{"formula": "w-AlN", "case": "C(Al) center, charge state -1, C relaxed off-center", "xc": "DFT (r2SCAN)", "off-center displacement of C [Å]": 0.98}
{"formula": "α-Ga2O3", "sg": "R-3c", "case": "C on O's site, charge +4, C relaxed off the site, like an interstitial beside a vacancy", "xc": "DFT (r2SCAN)", "off-center displacement of C [Å]": 1.48}
{"formula": "cubic AlAs", "case": "C(As) center, net charge -1 e", "xc": "DFT (r2SCAN)", "off-center displacement of C [Å]": 0.00}
{"formula": "bixbyite In2O3", "sg": "Ia-3", "case": "C on O's site, charge +4, C relaxed off the site, like an interstitial beside a vacancy", "xc": "DFT (r2SCAN)", "off-center displacement of C [Å]": 2.17}
{"formula": "β-Si₃N₄", "case": "C(Si) center, neutral charge state", "xc": "DFT (r2SCAN)", "off-center displacement of C [Å]": 0.03}